CaIn2CdCl6 (space group R3) / DFT-HSE06 / effective mass of electrons: 0.84 m_0
AgCl6RbSi (space group P312, No. 149), pressure: 1 GPa / DD-r2SCANH / energy at which optical absorption first reaches 10 per micrometre: 8.220 eV / reflectance at 589 nm: 5.624 % / refractive index n (λ = 589 nm): 1.622 / imaginary part of the refractive index at 589 nm: 0.000 / refractive index n (λ = 193 nm): 1.788 / imaginary part of the refractive index at 193 nm: 0.009